Computed values

Crystal	Case	Theory	Remark	Result
SiO2 on 4H-SiC(1-100)	C atom (bonded to 4 Si at 1.86 to 2.03 Å; 2.9 Å from the defect's centre; 1.0 Å into the 4H-SiC from the interface) at interstitial H (charge -1; 1.2 Å into the amorphous SiO2 from the interface) in a stack	r2SCAN ΔSCF on HSE06 geometries	atoms' shifts narrowly missed their lab check; one small model of the interface; its carriers may lie in a trap of the stack's own; atoms move off their sites; the H stays a proton, with its electrons on the stack's own atoms	C 1s core-level shift relative to the mean binding energy inside defect-free 4H-SiC -0.64 eV
bare (001) surface of monoclinic HfO2	C atom (bonded to 3 H and N; one of 8 alike) of intact adsorbed Hf(NMe2)4, areal coverage of 0.95 per square nanometer	r2SCAN ΔSCF on r2SCAN+rVV10 geometries	not checked against measurements; the surface is metastable, as it has a lower form; partly dissociated, with a bond stretched by over 18%; includes a rearrangement of the slab	C 1s CLS referenced to C bonded to 3 H and N in free Hf(NMe2)4, average of 8 like atoms -0.53 eV; ΔE_IS(C 1s) relative to C bonded to 3 H and N in gaseous Hf(NMe2)4, averaged over 8 such atoms 0.63 eV; C 1s CLS final-state contribution (ref. C bonded to 3 H and N, gaseous Hf(NMe2)4, mean over 8 such atoms) -1.16 eV
pristine platinum (111) substrate	C atom (bonded to 3 H and N; one of 6 alike) of intact adsorbed HfCp(NMe2)3, areal coverage of 0.94 per square nanometer	RPBE ΔSCF on r2SCAN+rVV10 geometries	not checked against measurements	E_B(C 1s) + Φ(adsorbate-free surface) − E_B(C 1s, C bonded to 3 H and N in gas-phase HfCp(NMe2)3) 0.03 eV
bare β-Si3N4 (0001) surface	C atom (bonded to H, 2 C and Hf) of intact adsorbed HfCp(NMe2)3, areal coverage of 0.67 per square nanometer	PBEsol ΔSCF on r2SCAN+rVV10 geometries	not checked against measurements; the surface is metastable, as it has a lower form; partly dissociated, with a bond stretched by over 18%; at best metastable, as a reacted form is lower; less sure, as electrons probably drifted into a level that the hole pulls down	BE(C 1s) − BE(C 1s of C bonded to H, 2 C and Hf in gaseous HfCp(NMe2)3) -0.12 eV
amorphous Al2O3 surface with OH at an areal density of 7.2 nm⁻²	C atom (bonded to 3 H and O) of intact adsorbed Hf(MeCp)2Me(OMe), areal coverage of 0.45 per square nanometer	HSE06 ΔSCF on r2SCAN+rVV10 geometries	not checked against measurements; one small patch, and a learned potential made the glass; the surface is metastable, as it has a lower form; a bond of the surface opens	core-level C 1s binding-energy shift (relative to C bonded to 3 H and O in gaseous Hf(MeCp)2Me(OMe)) -0.27 eV
bare Cu(110)	C atom (in C2H5; bonded to 2 H and C, and to 2 Cu of the surface) of the adsorbed product of the step ZnEt2 → ZnEt* + Et*, coverage 0.93 per nm²	RPBE ΔSCF on r2SCAN+rVV10 geometries	not checked against measurements; the product may have lower forms	C 1s core-level shift vs. C bonded to 3 H and C in gaseous DEZ (adsorbate-free surface work function added) -2.54 eV
α-cristobalite SiO2(101) with 2.4 OSiMe3 and 2.4 OH per nm²	C atom (in C7H6O; bonded to H and 2 C; one of 5 alike) of reacted benzaldehyde (turned into C8H9O (with CH3 from the slab, on Si)), coverage 0.61 per nm²	PBEsol ΔSCF on r2SCAN+rVV10 geometries	not checked against measurements; one of several forms of this termination; other products may be lower	core-level C 1s binding-energy shift (relative to C bonded to H and 2 C in gaseous benzaldehyde, a mean over 5 such atoms) -1.67 eV
bare AlN(10-10)	C atom (in C9H24HfN3; bonded to 3 H and C; one of 3 alike) of reacted Hf(NEtMe)4 (split into C9H24HfN3 (on Al and N) and C3H8N (on Al)), coverage 0.59 per nm²	r2SCAN ΔSCF on r2SCAN+rVV10 geometries	not checked against measurements; other products may be lower	C 1s core-level shift vs. C bound to 3 H and another C in gas-phase TEMAH 0.05 eV; carbon 1s initial-state core-level shift relative to C bonded to 3 H and C in gaseous Hf(NEtMe)4 1.34 eV; ΔE_FS for C 1s relative to C bonded to 3 H and C in gaseous Hf(NEtMe)4 -1.29 eV
p(2×2)-O/Ir(111) (0.25 ML, fcc hollow)	C atom (in C14H17Ru; bonded to H, 2 C and Ru; one of 8 alike) of the adsorbed product of the step Ru(EtCp)2 → C14H17Ru* + H* (Ru(EtCp)2 dissociates at a C-H bond of an ethyl's CH3), areal coverage of 0.98 per square nanometer	r2SCAN ΔSCF on r2SCAN+rVV10 geometries	not checked against measurements; the product may have lower forms; the hole is probably overscreened in this small cell; a charge-transfer final state, so the main line may lie higher	core-level C 1s binding-energy shift (relative to C bonded to H, 2 C and Ru in gaseous Ru(EtCp)2, the lower in binding energy of 2 such, after adding the adsorbate-free surface's work function) 0.01 eV; initial-state part of the C 1s shift (relative to C bonded to H, 2 C and Ru in gaseous Ru(EtCp)2, the lower in binding energy of 2 such, after adding the adsorbate-free surface's work function) 1.29 eV; final-state (screening) part of the C 1s shift (relative to C bonded to H, 2 C and Ru in gaseous Ru(EtCp)2, the lower in binding energy of 2 such, after adding the adsorbate-free surface's work function) -1.28 eV
bare Ge(100), with buckled dimers (p(2×2))	C atom (bonded to 2 H, O and C; one of 4 alike) of intact adsorbed Si(OEt)4, coverage 0.78 per nm²	PBEsol ΔSCF on r2SCAN+rVV10 geometries	not checked against measurements	C 1s core-level shift (CLS) vs. gas-phase TEOS C bonded to 2 H, O and C -0.32 eV
bixbyite In2O3(111) fluorinated to 3.4 bridge-bonded F atoms nm⁻²	C atom (in C5HF6O2; bonded to 3 F and C; one of 2 alike) of reacted hexafluoroacetylacetone (enol) (split into C5HF6O2 (on In) and H (on O)), areal coverage of 0.56 per square nanometer	PBEsol ΔSCF on r2SCAN+rVV10 geometries	not checked against measurements; other products may be lower	core-level C 1s binding-energy shift relative to C bonded to 3 F and C in gaseous Hhfac, a mean over 2 such atoms -1.11 eV
bare Si(100) slab with p(2×2) dimer buckling	C atom (in C8H21N2Si; bonded to 3 H and C; one of 6 alike) of reacted SiH2(NHtBu)2 (split into C8H21N2Si (on Si) and H (on Si)), areal coverage of 0.42 per square nanometer	PBEsol ΔSCF on r2SCAN+rVV10 geometries	not checked against measurements; other products may be lower	core-level C 1s binding-energy shift (relative to C bonded to 3 H and C in gaseous SiH2(NHtBu)2) -0.29 eV
pristine molybdenum (110) substrate	C atom (bonded to H and 2 C, and to Mo of the surface; C-C 1.45 Å, C-surface Mo 2.20 Å; one of 3 alike) of intact adsorbed aniline, areal coverage of 0.89 per square nanometer	PBEsol ΔSCF on r2SCAN+rVV10 geometries	not checked against measurements	core-level C 1s binding-energy shift (relative to C bonded to H and 2 C in gaseous aniline, a mean over 3 such atoms, after adding the adsorbate-free surface's work function) -0.77 eV
bare (-111) surface of monoclinic ZrO2	C atom (bonded to 2 F and C) of intact adsorbed hexafluorobutadiene, areal coverage of 0.75 per square nanometer	HSE06 ΔSCF on r2SCAN+rVV10 geometries	not checked against measurements; at best metastable, as a reacted form is lower	C 1s BE shift (reference: C attached to C and 2 F in C4F6 vapor) -1.47 eV
hydroxyl-covered anatase TiO2(001) with a terminal OH density of 4.7 × 10¹⁴ cm⁻²	C atom (in C6H16N2Ti; bonded to 3 H and N; 2.2 Å above the adsorbate-free surface's top heavy atom) of the adsorbed product of the step O-H* + O-Ti(NEtMe)3* → (O)2Ti(NEtMe)2* + HNEtMe (earlier: Ti(NEtMe)4 binds at O-H and loses NEtMe as HNEtMe), areal coverage of 0.78 per square nanometer	PBEsol ΔSCF on r2SCAN+rVV10 geometries	not checked against measurements; the real surface's full reconstruction is left out; the product may have lower forms	core-level C 1s binding-energy shift (relative to C bonded to 3 H and N in gaseous Ti(NEtMe)4, a mean over 4 such atoms) -0.20 eV
amorphous InGaZnO4 surface with OH at an areal density of 6.9 nm⁻²	C atom (in a molecule with no bond to the surface; bonded to H, N and 2 C; one of 2 alike) of intact adsorbed SiH3(NiPr2), areal coverage of 0.86 per square nanometer	HSE06 ΔSCF on r2SCAN+rVV10 geometries	not checked against measurements; one small patch, and a learned potential made the glass; the surface is metastable, as it has a lower form	core-level C 1s binding-energy shift (relative to C bonded to H, N and 2 C in gaseous SiH3(NiPr2)) -0.68 eV